Simulation summary

formula & space group & functional & remark & result \\
\hline
Mg₃MnO₄ (magnesium manganese oxide) & I4/mmm & r²SCAN+U & without LO-TO splitting & highest phonon wavenumber at q = 0 (without LO–TO splitting) 520 cm^-1 \\
BaNiO2 & Cmcm & hybrid DFT (HSE06) & - & ion-clamped dielectric constant 4.15; optical index n 2.04; double refraction 0.251; reflectivity below the band gap 0.117; clamped-ion polarisability 7.68 Å³ per formula unit \\